DFT results

gaseous BMe2(CH2Ph), name: (benzyl)dimethylborane; ωB97X-D3(BJ); stockholder (Hirshfeld) charge on B: 0.20 e; Hirshfeld charge on each CH3 ligand: -0.07 e; Hirshfeld charge on the benzyl ligand: -0.07 e